Calculated properties

formula & case & functional & remark & I_IR per cell (E ⊥ surface) [km/mol] \\
\hline
Q³ α-cristobalite SiO₂(101) surface (4.9 SiOH nm⁻²) & band of the O-H stretch of hydrogen-bonded OH bonded to Si (2 modes per cell) at the reacting site before the step Hf-O-H* + ZrCl4 → Hf-O-ZrCl3* + HCl (earlier: HfCl4 binds at O-H and loses Cl as HCl, then H2O replaces the grafted group's Cl with OH, releasing HCl (three times)), cell covering 1.6 square nanometres & rev-vdW-DF2 & not checked against measurements & 440 \\
β-Si3N4(0001) with 6.0 NH2 and 6.0 NH per nm² & band of the antisymmetric Si-N stretch of N bonded to two C and Si (one mode per cell) at the reacting site after the step N-H* + SiMe2(NMe2)2 → N-SiMe(NMe2)2* + CH4, 1.5 nm² cell & PBEsol & not checked against measurements; the product may have lower forms & 0.1 \\
bare Si(001)-2×1 & band of the antisymmetric deformation of CH3 bonded to Si (2 modes per cell) at the reacting site after the step SiH3CH3(g) → SiH2CH3* + H* (at neighbouring atoms of two dimers in one row (bare Ge and bare Ge)), cell covering 2.4 square nanometres & PBEsol & not checked against measurements; the product may have lower forms & 0.2 \\